First-principles data

* GaAs, C at an interstitial site (C$_{i}$), neutral charge state, spin magnetic moment 2 μ$_{B}$: HSE06 (remark: its small supercell probably lowers the symmetry; from a small supercell, whose images affect the defect strongly; rough, as an atom is too loosely held to be harmonic) longitudinal spring constant between carbon and its nearest arsenic atom among the neighbors of its relaxed and initial positions 20.0 eV/Å², longitudinal force constant between C and each of the 2 nearest Ga atoms neighboring it or its starting site 11.2 eV/Å²